Computed values

| Formula | Symmetry | Method | VBM depth below vacuum [eV] |
|---|---|---|---|
| CsSnBi(110) | Cmc2$_1$, orthorhombic | DFT (r2SCAN) | 2.80 |
| GaSiSe(0001) | R$\bar{3}$m, rhombohedral | r2SCAN+rVV10 | 5.73 |